Ga4NAs2Sb (No. 121) was studied in WC, where its theoretical E_gap equals 0.19 eV.

Al3Cu3NbTa (No. 99) was studied in HSE, where its theoretical E_gap equals 0.00 eV.

Within GGA-PBEsol, Zn2SnCdTe4 (No. 12) (under biaxial strain of +2% in the (010) plane) is found to have a theoretical E_gap of 0.00 eV.

Within GGA-PBEsol, PtNiGeSi (Pmm2) (at 7.5 GPa) is found to have a theoretical E_gap of 0.00 eV.

Within HSE, CsGeSbBr6 (No. 149) is found to have a theoretical E_gap of 3.46 eV.

RePt3 (I4/mmm) was studied in GGA-PBEsol, where its theoretical E_gap equals 0.00 eV.

Within r²SCAN+SOC, Al5Cu (No. 164) is found to have a theoretical E_gap of 0.00 eV.

Within AM05, Al2In2P3Sb (No. 8) is found to have a theoretical E_gap of 0.68 eV.